crystal & symmetry & system & functional & remark & result & experiment \\
\hline
In$_4$SbAs$_2$P & Cm & (1+1) SL & PET-OMat-S (machine-learned potential) & - & G$_{Hill}$ 23.30 GPa; E$_{Hill}$ 59.87 GPa; highest Gamma-point phonon wavenumber of the calculated cell 274.2 cm⁻¹; Poisson's ratio (Voigt–Reuss–Hill average) 0.285; estimated Vickers hardness (empirical correlation) 3.518 GPa; polycrystalline longitudinal elastic wave velocity v$_l$ 3.868 km s⁻¹ & - \\
B8 BaO & - & - & DFT (PBEsol) & - & K$_0$ 76 GPa & BaO (halite, Fm-3m): bulk modulus 66.2 GPa (298 K, isothermal, K' fixed at 5.7) \\
ordered ZnSe$_{0.5}$S$_{0.5}$ & P4/mmm & (3+3) SL & DFT (r2SCAN) & - & DOS within ~0.4 eV of E$_F$ 0.193 states/eV per atom & - \\
AgCu2Br4 & P-42m & - & WC & doubtful: it includes the strain energy of another functional's geometry & heat of formation -0.4 eV/atom & - \\